DFT results

With r2SCAN meta-GGA, we obtain for W on Re's site at the I2 stacking fault on (0001) in Re [P63/mmc] a net atomic charge of W from Bader analysis, site nearest the fault plane of 0.60 e, a nearest-neighbour distance of W at the site closest to the fault plane of 2.752 Å, a QTAIM charge of W at a site remote from the fault of 0.63 e, a shortest bond length of W in the bulk-like region away from the fault of 2.766 Å and a relaxation volume at a bulk-like site far from the fault plane of 1.4 Å^3.
Calculations on a surface W atom (bonded to 10 W, and to C of the adsorbate; level with the adsorbate-free surface's top heavy atom) beside the adsorbed product of the step GaMe3 → GaMe2* + Me* on clean (110) surface of tungsten (adsorption density 0.88 nm⁻²) with r²SCAN on r²SCAN+rVV10 geometries (remark: the product may have lower forms) yield a ground-state QTAIM charge of W of 0.21 e and a final-state Bader charge of W, including the core-hole charge of -0.38 e.
With r²SCAN on r²SCAN+rVV10 geometries, we obtain for a W atom (in F5W; bonded to 5 F, and to As of the surface) of the adsorbed product of the step WF6 → WF5* + F* on pristine GaAs (110) facet (adsorption density 0.74 nm⁻²) (remark: the product may have lower forms) a ground-state QTAIM charge of W of 2.95 e.
With r2SCAN meta-GGA, we obtain for an interstitial W atom in phosphosilicate glass with P/Si ratio 1/8 (net charge +2, mean of per-cell minimum-energy sites) (remark: the glass is a bond-switching model) a Q_B(W) of 2.28 e and a N↑ − N↓ of 1.3 μB.